Within r²SCAN+U, rhombohedral Co1 Ga3 Na3 O8 (R-3m, no. 166) is found to have an electrons per atom (filled shells, Co 3d) of 6.9, a band centre from the valence band top (filled shells, Co 3d) of -3.30 eV, an electrons per atom (filled shells, Ga 4s) of 0.5, a band centre from the valence band top (filled shells, Ga 4s) of -5.25 eV, an electrons per atom (filled shells, Ga 4p) of 0.7 and a band centre from the valence band top (filled shells, Ga 4p) of -3.40 eV.
Within DFT-r2SCAN, Rb2Ga(IO3)6 (R-3) is found to have a volume of 16 Å³ per atom.
Within r²SCAN shifted to the HSE06 gap, rhombohedral Dy6 O12 Se1 (R-3, no. 148) is found to have a refractive index at long wavelengths of 1.95, an electronic permittivity of 3.80, a refractive index at 589 nm of 1.98, a birefringence at long wavelengths of 0.005, a birefringence at 589 nm of 0.001 and a Abbe number of 40.
monoclinic Br6 Rb1 Sr1 Ti1 (Cc, no. 9) was studied in r²SCAN+U+rVV10, where its magnetisation equals 0.041 T.
LaMnNiGe2 (I-4m2) was studied in DFT-r2SCAN, where its Curie temperature equals 522 K, its mean field temperature equals 658 K, its Curie Weiss temperature equals 658 K and its magnon bandwidth equals 122 meV.
Within DFT-r2SCAN, Ba3B2N4 (Immm) is found to have a mean Bader charge (Ba) of 1.49 e, a mean Bader charge (B) of 2.04 e and a mean Bader charge (N) of -2.14 e.
Within DFT-r2SCAN, monoclinic Ag1 Np1 O8 Y2 (C2/m, no. 12) (remark: Its Ag is formally divalent, but has no moment here. Opposed spins weren't tried, and may lie lower and have a far wider gap, so this state and its values may be false) is found to have an energy above hull of 80 meV/atom, a cohesive energy of 5.79 eV/atom, a density of 6.25 g/cm³ and a formation energy with spin-orbit coupling of -2.644 eV/atom.
Within DFT-r2SCAN, orthorhombic Mo1 Pt2 Rh5 (Pbam, no. 55) is found to have a colour CIELAB (L*) of 90, a colour CIELAB (a*) of 0.00, a colour CIELAB (b*) of 1 and a colour CIELAB (C*) of 1.
orthorhombic Ce1 Mn1 Rb1 S3 (Cmcm, no. 63) was studied in r²SCAN+rVV10, where its volume equals 28 Å³ per atom.
cubic Be13 Nd1 (Fm-3c, no. 226) was studied in DFT-r2SCAN, where its electrons per atom (filled shells, Nd 5d) equals 2.1 and its band centre from the Fermi level (filled shells, Nd 5d) equals -2.48 eV.
Within DFT-HSE06, monoclinic Cl4 Ga1 Y1 (C2/c, no. 15) is found to have a calculated least direct gap of 4.57 eV and a calculated band gap with spin-orbit coupling of 4.37 eV.
Within r²SCAN+U, monoclinic Cl1 O4 P1 V1 (C2/c, no. 15) is found to have a field gradient Vzz (V) of -4.27 ×10²¹ V/m², a field gradient's asymmetry (V) of 0.86, a quadrupole coupling size (V) of 5.37 MHz, a highest NQR line (V) of 1.06 MHz, a field gradient Vzz (P) of -2.89 ×10²¹ V/m² and a field gradient's asymmetry (P) of 0.99.
Within DFT-r2SCAN, orthorhombic Ba2 Sn3 (Cmce, no. 64) is found to have a bulk modulus of 34 GPa.
tetragonal Al1 F1 O4 Sr3 (I4/mcm, no. 140) was studied in DFT-r2SCAN, where its formation energy equals -3.4 eV per atom.
Within DFT-r2SCAN, ZrCo4Pt (F-43m) is found to have an electrons per atom (filled shells, Zr 4d) of 3.3, a band centre from the Fermi level (filled shells, Zr 4d) of -2.92 eV, an electrons per atom (filled shells, Co 3d) of 7.7, a band centre from the Fermi level (filled shells, Co 3d) of -2.96 eV, an electrons per atom (filled shells, Pt 5d) of 9.0 and a band centre from the Fermi level (filled shells, Pt 5d) of -3.79 eV.
monoclinic Ba1 S3 Sn2 (Pm, no. 6) was studied in r²SCAN+rVV10, where its electron mass (along b) equals 0.32 m_e, its electron mass (at 10° from c) equals 0.44 m_e and its electron mass (at 10° from the normal to the bc plane) equals 1.0 m_e.
orthorhombic Bi1 K2 Li4 Sb1 (Pmm2, no. 25) was studied in r²SCAN+rVV10, where its distance to the next valence band equals 0.48 eV.
Within DFT-r2SCAN, orthorhombic Rh7 Ru5 (Cmmm, no. 65) is found to have an absorption of a small sphere in water (400 to 700 nm) of 5.7 μm²/μm³ and an absorption of a small sphere in water (700 to 1350 nm) of 1.5 μm²/μm³.
Within DFT-r2SCAN, tetragonal Cr1 Ga1 Mn1 (I4mm, no. 107) is found to have a permittivity at 633 nm (ε1) of 2.8 and a permittivity at 633 nm (ε2) of 18.
tetragonal B2 C1 N1 Ni2 Y2 (P4mm, no. 99) was studied in DFT-r2SCAN, where its mean Bader charge (Y) equals 1.89 e, its mean Bader charge (Ni) equals -0.18 e, its mean Bader charge (B) equals 0.50 e, its mean Bader charge (C) equals -2.30 e and its mean Bader charge (N) equals -2.11 e.
orthorhombic Co1 Fe4 Ir5 (Pmmm, no. 47) was studied in DFT-r2SCAN, where its mean Bader basin volume (Fe) equals 9.4 Å³, its mean Bader basin volume (Co) equals 9.6 Å³ and its mean Bader basin volume (Ir) equals 17.1 Å³.
rhombohedral Au6 Si1 Sr2 Zn1 (R-3m, no. 166) was studied in DFT-r2SCAN, where its wavelength (dip in reflectance) equals 490 nm and its reflectance (dip in reflectance) equals 50 %.
Within DFT-HSE06, cubic Cr4 Cu1 Te8 Zn1 (F-43m, no. 216) is found to have a calculated band gap of 0.0 eV.
trigonal S6 Sn2 Te1 (P-31m, no. 162) was studied in r²SCAN+rVV10, where its mean electron effective mass equals 0.66 electron masses.